Computed values

With HSE06 hybrid DFT, we obtain for Cu2GaBS4 [Pmn21] a calculated VBM–CBM gap of 2.1 eV.